DFT results

Formula & Symmetry & Case & Method & Energy relative to the R-3m order with 0% unlike pairs [meV/atom] \\
\hline
rhombohedral BiSbTe$_{3}$ & R-3m & R-3m chemical order, 33% hetero-pairs & SevenNet-0+D3(BJ) (machine-learned potential) & 1.394 \\